We ran PET-OMat-S (machine-learned potential) on LaMnRuSi2 (I-4m2) and found that its Hill shear modulus is 69.12 GPa, its Young's modulus (Voigt–Reuss–Hill average) is 172.7 GPa, its elastic stiffness coefficient c11 is 205.4 GPa, its elastic stiffness coefficient c12 is 81.03 GPa, its elastic stiffness coefficient c13 is 80.86 GPa and its elastic stiffness coefficient c33 is 148.7 GPa. We ran PET-OMat-S (machine-learned potential) on a (100)-oriented surface of tetragonal In₃AsSb₂ (I4̄m2) (slab thickness = 9.0 Å) and found that its surface energy per unit area is 0.4 J/m2. We ran PBE on cubic Nb₄CN₃ (Pm3̄m) (remark: doubtful: the cell and its end members may not have kept one structure) and found that its ΔH_mix relative to NbC (Fm3̄m) and NbN (Fm3̄m) is -2.190 meV atom⁻¹. We ran PBE on cubic Hf₂Mn (Fd3̄m) (remark: doubtful: it includes the strain energy of another functional's geometry) and found that its formation energy per atom is -0.1 eV atom⁻¹.